Task: estimate the PET-OMat-S (machine-learned potential) result for Sc3Zn4Si4 (space group Immm).
Answer: lowest optical phonon at the zone centre (negative if imaginary) 41.56 cm⁻¹

Task: estimate the r²SCAN+D3(BJ) result for ScBr2I (space group C2/m) (+1.2% biaxial strain in the (001) plane).
Answer: mean electron mass 1.35 m_e

Q: What does r²SCAN+SOC give for Co3RuNi4Si4 (space group P-1) (+2% biaxial strain in the (100) plane, other dimensions held)?
A: The calculated band gap is 0.00 eV.

Task: estimate the MS2 result for ZrCuGe (space group P4/nmm).
Answer: energy of formation -0.69 eV/atom